Computed values

Within r2SCAN+rVV10, the etch step (*As)(*AsH)(*F)InF2 → the surface without it + InF3(g) (InF3 leaving; once the site has reacted with 3 HF) on adsorbate-free InAs(110) (surface area of 1.57 nm² per cell) (remark: not checked against measurements; it's only for a move to another site; the saddle may be that of another motion) is found to have a barrier height of 0.73 eV, a reverse barrier from an intermediate of 0.66 eV and an effective activation energy E_a,eff (largest uphill climb from any state to a later one, desorption included) of 2.60 eV. Within r2SCAN-D4//ωB97X-D3(BJ), gaseous BBr3(NHMe2) (name: tribromo(dimethylamine)boron) (remark: not checked against measurements) is found to have a vertical IP of 8.86 eV, an AIE of 8.74 eV, an adiabatic electron affinity (anion is a weakly bound complex of fragments) of 0.71 eV and a VDE of the anionic complex of weakly interacting fragments of 3.14 eV.